DFT results

[GGA-PBEsol] Ni2SnAs (Pmmn), (001) surface, 13.0 Å film: surface energy σ = 1.18 J/m²
[HSE12s] (10-10)-oriented Y6Ga2Al surface (P-62m, No. 189), 6.7 Å film (remark: doubtful: it includes the strain energy of another functional's geometry): surface energy σ = 1.06 J/m²
[GGA-PBEsol] (0001)-oriented Ta2MoCo9 surface (P-3m1, No. 164), 12.4 Å film: surface energy σ = 3.03 J/m²
[GGA-PBEsol] (010)-oriented Rb4Hg2O surface (C2/m, No. 12), 4.2 Å film: surface energy σ = 0.16 J/m²
[GGA-PBEsol] (100)-oriented PdGa3 surface (Cmcm, No. 63), 6.8 Å film: surface energy σ = 0.96 J/m²
[PET-OMat-S (machine-learned potential)] (001)-oriented rock-salt YSb surface, 9.2 Å film: surface energy σ = 0.53 J/m²
[r²SCAN] (010)-oriented Ag2CuZn3 surface (Cmmm, No. 65), 19.0 Å film: surface energy σ = 1.20 J/m²
[GAM] CaCuAl (Pnma), (100) surface, 14.0 Å film (remark: doubtful: it includes the strain energy of another functional's geometry): surface energy σ = 1.09 J/m²
[MACE-MPA-0 (machine-learned potential)] CaPbO3 (Pnma), (001) surface, 11.3 Å film: surface energy σ = 0.86 J/m²
[r²SCAN] BaNiGe (Pnma), (100) surface, 11.7 Å film: surface energy σ = 0.75 J/m²
[GGA-PBEsol] (110)-oriented K2PuCl6 surface (C2/m, No. 12), 17.6 Å film: surface energy σ = 0.03 J/m²
[r²SCAN] (100)-oriented AuSn5Sb4 surface (I4/mmm, No. 139), 6.4 Å film: surface energy σ = 0.48 J/m²
[vdW-DF-C09] Sc4CNO2 (I4/mmm), (100) surface, 9.0 Å film (remark: doubtful: it includes the strain energy of another functional's geometry): surface energy σ = 1.53 J/m²
[PET-OMat-S (machine-learned potential)] Zr3Ir2RhGa3 (P-62m), (10-10) surface, 6.2 Å film: surface energy σ = 1.92 J/m²
[DFT-LDA] (101)-oriented CoGe2 surface (I4/mcm, No. 140), 3.8 Å film (remark: doubtful: it includes the strain energy of another functional's geometry): surface energy σ = 1.32 J/m²
[GGA-PBEsol] Sr5MgIn4 (P4/mmm), (110) surface, 11.4 Å film: surface energy σ = 0.58 J/m²